Computed values

| Crystal | Symmetry | Theory | E_form [eV per atom] |
|---|---|---|---|
| KLi2Sb | Pmmn, #59 | HSE06 | -0.7 |
| HgScO2F | Pmmm, #47 | HSE06 | -2.4 |